{"formula": "stannite Cu2CoSnS4", "xc": "GGA-PBE", "total magnetic moment per atom [μ_B/atom]": 0.00}
{"formula": "RbFeCuAs2", "sg": "I-4m2, #119", "xc": "r²SCAN", "total magnetic moment per atom [μ_B/atom]": 0.00}
{"formula": "Na2TiN2", "sg": "I-42d, #122", "xc": "HSE", "total magnetic moment per atom [μ_B/atom]": 0.00}
{"formula": "K2Au2P2Se6", "sg": "C2/m, #12", "xc": "r2SCAN+rVV10", "total magnetic moment per atom [μ_B/atom]": 0.00}
{"formula": "BePO3F", "sg": "P21, #4", "xc": "r2SCAN+rVV10", "total magnetic moment per atom [μ_B/atom]": 0.00}
{"formula": "Ta2MnFe3", "sg": "P63/mmc, #194", "xc": "r²SCAN", "total magnetic moment per atom [μ_B/atom]": 0.34}
{"formula": "Sr2GeO3Se", "sg": "Cmc21, #36", "xc": "r2SCAN+rVV10", "total magnetic moment per atom [μ_B/atom]": 0.00}
{"formula": "AgIn3Te5", "sg": "C222", "xc": "r²SCAN", "total magnetic moment per atom [μ_B/atom]": 0.00}
{"formula": "Rb2Mn3S4", "sg": "Fmmm", "xc": "r²SCAN", "total magnetic moment per atom [μ_B/atom]": 0.00}
{"formula": "CaPt4Be4", "sg": "P42/n, #86", "xc": "r²SCAN", "total magnetic moment per atom [μ_B/atom]": 0.00}
{"formula": "CrH(NH2)2", "sg": "C2/c", "xc": "r²SCAN", "total magnetic moment per atom [μ_B/atom]": 0.00}
{"formula": "WCl3", "sg": "R-3c, #167", "xc": "r2SCAN+U", "total magnetic moment per atom [μ_B/atom]": 0.00}
{"formula": "VCrH4", "sg": "P4/mmm, #123", "xc": "r²SCAN", "total magnetic moment per atom [μ_B/atom]": 0.00}
{"formula": "Mn3CoPd2As3", "sg": "Amm2, #38", "xc": "r²SCAN", "total magnetic moment per atom [μ_B/atom]": 1.23}
{"formula": "MnRhAs", "sg": "P-62m, #189", "xc": "r2SCAN+rVV10", "total magnetic moment per atom [μ_B/atom]": 0.00}
{"formula": "HfWIr2Si2", "sg": "Pmn21, #31", "xc": "r²SCAN", "total magnetic moment per atom [μ_B/atom]": 0.00}